Computed values

formula	system	functional	remark	quadrupole interaction constant eQV_zz/h for zirconium-91 [MHz]	Voronoi atomic spin population ρ [electrons]
monoclinic zirconium dioxide	C at an interstitial site, charge -1, spin 1/2, about C1 symmetry, nucleus: Zr with 7 O at 2.13 to 2.33 Å and 1 C at 2.19 Å, 2.19 Å from the atom with the most spin	r2SCAN on HSE06 geometries	this charge is never the stable one	-21.2	0.026